Computed values

When HfLaSbO6 (P312) (+1% biaxial (11-20) strain at constant perpendicular cell length) is calculated with HSE06 hybrid DFT, the theoretical min. direct gap is 5.191 eV, the median optical excitation energy is 10.80 eV, the strain energy per atom is 2.377 meV/atom and the average in-plane stress (σ_xx + σ_yy)/2 (tensile > 0) is 2.980 GPa.
We ran PBEsol+D3(BJ) on C7H6FN3O4S2 (P1) and found that its theoretical min. direct gap is 3.522 eV.
We ran GW (G0W0@r2SCAN) on In4Ag4Se5S3 (P1) (+2% biaxial (001) strain at constant perpendicular cell length) and found that its theoretical min. direct gap is 0.922 eV.
When Ba2HfOS3 (Immm) (-0.5% biaxial strain in the (001) plane) is calculated with SCAN0, the theoretical min. direct gap is 3.476 eV.